DFT results

## luzonite Ga3AlAs4 [P-43m, cubic], Pd(i) defect, atomically ordered alloy, growth limit most favourable to defect formation, palladium chemical potential of -0.75 eV measured from the element
r2SCAN with HSE06 band edges results
remark: a lower state may be missing; not checked against measurements
formation energy with Fermi level at valence band top (charge +1): 1.84 eV
formation energy with Fermi level at valence band top (charge 0): 1.94 eV
formation energy with Fermi level in mid gap: 1.94 eV